Compound  Space group  Case  Functional  Remark  Result
tetragonal RuIr2TaSi2  No. 107  -  MACE-MPA-0 (machine-learned potential)  -  incompressibility 304 GPa
trigonal Ti2ZrBa3O9  No. 164  neutral Zr on the Ba site (site 2 of 2), 30-atom cell, from the pure elements  r2SCAN+rVV10  doubtful: it includes the strain energy of another functional's geometry  formation energy 4.65 eV
ZnTi2Zr3  -  (110)-oriented film, about 9 Å thick, with Hf for the outermost Ti  r2SCAN  doubtful  work function 3.97 eV
Ta4SnC2As  P-6m2  Hf substituting for Ta (site 1 of 2), 1 in 16  HSE06  -  substitution energy -0.79 eV